Simulation summary

PBE run on Al2PAs (11-20) (space group R3m), 6.0 Å film finished: surface energy = 0.8 J m-2
r2SCAN run on alpha-LiAlO2 (space group R-3m), (11-20) surface, 4.2 Å film (remark: doubtful: it includes the strain energy of another functional's geometry) finished: surface energy = 2.5 J m-2
PBE run on TaTiO4 (010) (space group Cmmm), 13.6 Å film finished: surface energy = 0.4 J m-2
MACE-MPA-0 (machine-learned potential) run on HT-clinoenstatite magnesium metasilicate (001), 4.9 Å film finished: surface energy = 1.0 J m-2